Calculated properties

rhombohedral Al₂C₃N₆ (space group R3̄c) was studied in r²SCAN+rVV10, where its largest acousto-optic figure of merit for longitudinal sound equals 0.71 10⁻¹⁵ s³/kg, its largest Brillouin figure n⁷p²/ρv equals 245.8 10⁻⁹ m² s/kg, its change of the mean refractive index with pressure equals 2.36 10⁻³ per GPa and its largest stress-optic coefficient equals 12 per TPa. rhombohedral Zr₇Sr₂O₁₆ (space group R3̄) was studied in r²SCAN+rVV10, where its largest acousto-optic figure of merit for longitudinal sound equals 0.31 10⁻¹⁵ s³/kg, its largest Brillouin figure n⁷p²/ρv equals 32.2 10⁻⁹ m² s/kg, its change of the mean refractive index with pressure equals 0.21 10⁻³ per GPa and its largest stress-optic coefficient equals 4.43 per TPa. Within r²SCAN+rVV10, tetragonal AlRbF₄ (space group P4/mbm) is found to have a largest acousto-optic figure of merit for longitudinal sound of 0.79 10⁻¹⁵ s³/kg, a largest Brillouin figure n⁷p²/ρv of 28.3 10⁻⁹ m² s/kg, a change of the mean refractive index with pressure of 4.80 10⁻³ per GPa and a largest stress-optic coefficient of 0.88 per TPa. Within r²SCAN+rVV10, NbBO4 (space group I41/amd) is found to have a largest acousto-optic figure of merit for longitudinal sound of 0.84 10⁻¹⁵ s³/kg, a largest Brillouin figure n⁷p²/ρv of 126 10⁻⁹ m² s/kg, a change of the mean refractive index with pressure of -1.55 10⁻³ per GPa and a largest stress-optic coefficient of 7.81 per TPa.